Calculated properties

nitrided SiO2 on Si(110), O atom (bonded to 2 Si at 1.62 Å with an angle of 128°; 3.1 Å from the defect's centre; 2.1 Å into the amorphous SiO2 from the interface) at an N dangling bond (backed by two Si) with O in place of the N (charge 0; 0.1 Å into the amorphous SiO2 from the interface) in a stack | DFT-HSE06 (remark: one small model of the interface) | ground-state intrinsic atomic orbital charge q_IAO of O -0.92 e
one Ag adatom on monolayer WSe2 stretched biaxially by 1.5% | transition-state theory on PBEsol with r²SCAN+rVV10's prefactor (remark: the same calculation in r2SCAN+rVV10 missed its lab check on barriers) | single-path hopping rate in the most favorable direction at 25 °C 4e+10 s⁻¹
GaN, beryllium–arsenic defect pair (Be_Ga–As_N), charge 0, spin 1/2, about Cs symmetry, nucleus: N with 1 Be at 1.73 Å and 3 Ga at 1.95 to 1.97 Å, 2.99 Å from the atom with the most spin, mean of 2 alike | PBEsol on HSE06 geometries | ¹⁴N Fermi contact hyperfine constant 9.31 MHz | ¹⁴N anisotropic hyperfine constant b (A∥ = a + 2b) 3.67 MHz | quadrupolar coupling constant C_Q for nitrogen-14 -0.97 MHz | site spin magnetisation (Voronoi-cell integration) 0.074 electrons
reaction SiH3Cl* → SiH2Cl* + H* on Si-terminated CoSi2(111) precovered with 2.7 Me-amd per nm², 1.49 nm² cell, Me-amd: N,N'-dimethylacetamidinate | harmonic transition-state theory on r²SCAN+rVV10//rev-vdW-DF2 (remark: the same calculation in rev-vdW-DF2 missed its lab check on clean surfaces' barriers; the layer has a lower arrangement that the search missed; DFT didn't follow the whole path) | log10 k_fwd (s⁻¹) at 200 °C 8.4 | log10 k_fwd (s⁻¹) at 300 °C 9.1 | log10 k_fwd (s⁻¹) at 400 °C 9.5